compound	symmetry	theory	remark	result
BiMg2GaO6	R3	DFT (r2SCAN)	without LO-TO splitting	highest-frequency Γ mode without LO–TO splitting 640 cm⁻¹
TmCuB5O10	Ibam	DFT (r2SCAN)	-	Tm-projected ⟨ω_ph⟩ 133 cm⁻¹; Cu-projected ⟨ω_ph⟩ 210 cm⁻¹; B-projected ⟨ω_ph⟩ 893 cm⁻¹; O-projected ⟨ω_ph⟩ 552 cm⁻¹